| compound | space group | functional | remark | result |
|---|---|---|---|---|
| Hf₄Se | I4̄2d, No. 122 | DFT-r2SCAN | only rough, in a semimetal | ratio of the second-greatest to the greatest of the three principal plasma energies 0.66 |
| Y₃BCl₃ | I4₁32, No. 214 | DFT-r2SCAN | - | ratio of the second-greatest to the greatest of the three principal plasma energies 1; share of sunlight that a flat surface absorbs 71 %; transmittance of daylight through a film 10 nm thick 67 %; plasmonic quality −ε1/ε2 at 633 nm 0.00; reflectance at 633 nm 20 %; contrast of the reflectance between polarisations at 633 nm 0 points |